| crystal | case | functional | remark | result |
|---|---|---|---|---|
| reaction Ir(EtCp)* → Ir* + (EtCp)* on Ir(111) | - | harmonic transition-state theory on r2SCAN+rVV10//rev-vdW-DF2 | the same calculation in rev-vdW-DF2 missed its lab check on barriers; the saddle has no imaginary mode on a rigid slab; DFT didn't follow the whole path | base-10 logarithm of the forward reaction rate constant in s⁻¹ at 200 °C -6.8; base-10 logarithm of the forward reaction rate constant in s⁻¹ at 300 °C -3.7; base-10 logarithm of the forward reaction rate constant in s⁻¹ at 400 °C -1.5; log10 of the site-normalized backward rate constant in s⁻¹ at unit coverages, 300 °C 3.4 |
| the reaction SiBrN(CH3)2* → SiN(CH3)2* + Br* on Si-terminated TiSi(210) (axes b < c < a) | - | harmonic transition-state theory on rev-vdW-DF2 | this method missed its lab check on barriers | base-10 logarithm of the forward reaction rate constant in s⁻¹ at 200 °C 12.3; base-10 logarithm of the forward reaction rate constant in s⁻¹ at 300 °C 12.3; base-10 logarithm of the forward reaction rate constant in s⁻¹ at 400 °C 12.4; log10 of the site-normalized backward rate constant in s⁻¹ at unit coverages, 300 °C 11.9 |
| HCOO* → CO₂* + H* on Rh(111) precovered with 11.9 F/nm² | 1.01 nm² cell | harmonic transition-state theory on optB88-vdW//rev-vdW-DF2 | the same calculation in rev-vdW-DF2 missed its lab check on clean surfaces' barriers; the barrier may be too high, as the path starts above the reactants' lowest state; the saddle is mainly another motion than the bond's breaking | base-10 logarithm of the forward reaction rate constant in s⁻¹ at 200 °C 2.7; base-10 logarithm of the forward reaction rate constant in s⁻¹ at 300 °C 4.5; base-10 logarithm of the forward reaction rate constant in s⁻¹ at 400 °C 5.9; log10 of the site-normalized backward rate constant in s⁻¹ at unit coverages, 300 °C -1.7 |
| the reaction RuH2(PF3)2* → RuH(PF3)2* + H* on Al-terminated RuAl(100) | - | harmonic transition-state theory on r2SCAN+rVV10//rev-vdW-DF2 | the same calculation in rev-vdW-DF2 missed its lab check on barriers | base-10 logarithm of the forward reaction rate constant in s⁻¹ at 200 °C -0.3; base-10 logarithm of the forward reaction rate constant in s⁻¹ at 300 °C 2.1; base-10 logarithm of the forward reaction rate constant in s⁻¹ at 400 °C 3.8; log10 of the site-normalized backward rate constant in s⁻¹ at unit coverages, 300 °C 9.5 |
| reaction Ru(CH₂CHCH₂)* + O* → Ru(CH₂CCH₂)* + OH* on the Ru(0001) surface | - | harmonic transition-state theory on rev-vdW-DF2 | this method missed its lab check on barriers | log10(kf/s⁻¹) at 200 °C, per site at unit coverages -5.1; log10(kf/s⁻¹) at 300 °C, per site at unit coverages -2.1; log10(kf/s⁻¹) at 400 °C, per site at unit coverages 0.0; log10 of the site-normalized backward rate constant in s⁻¹ at unit coverages, 300 °C 3.1 |
| transformation of surface-bound Ti(NH₂)F₂ into surface-bound Ti(HF)(NH)F on the nitrogen/titanium-terminated (100) face of TiN | - | harmonic transition-state theory on RPBE//rev-vdW-DF2 | only an estimate, as no saddle converged | base-10 logarithm of the forward reaction rate constant in s⁻¹ at 200 °C -8.1; base-10 logarithm of the forward reaction rate constant in s⁻¹ at 300 °C -4.2; base-10 logarithm of the forward reaction rate constant in s⁻¹ at 400 °C -1.4; log10 of the reverse rate coefficient in s⁻¹ at 300 °C 12.6 |
| the reaction CH2C* → CHC* + H* on Co/Si-terminated CoSi(100) | - | harmonic transition-state theory on rev-vdW-DF2 | this method missed its lab check on barriers | base-10 logarithm of the forward reaction rate constant in s⁻¹ at 200 °C 5.5; base-10 logarithm of the forward reaction rate constant in s⁻¹ at 300 °C 6.8; base-10 logarithm of the forward reaction rate constant in s⁻¹ at 400 °C 7.7; log10 of the site-normalized backward rate constant in s⁻¹ at unit coverages, 300 °C 10.8 |
| CHCHCHCHC* fragmentation step giving CHCHCHC* + CH* on a NiAl(110) slab with an Al/Ni mixed termination | - | harmonic transition-state theory on optB88-vdW//rev-vdW-DF2 | the same calculation in rev-vdW-DF2 missed its lab check on barriers | base-10 logarithm of the forward reaction rate constant in s⁻¹ at 200 °C -3.4; base-10 logarithm of the forward reaction rate constant in s⁻¹ at 300 °C -0.6; base-10 logarithm of the forward reaction rate constant in s⁻¹ at 400 °C 1.4; log10 of the site-normalized backward rate constant in s⁻¹ at unit coverages, 300 °C 2.9 |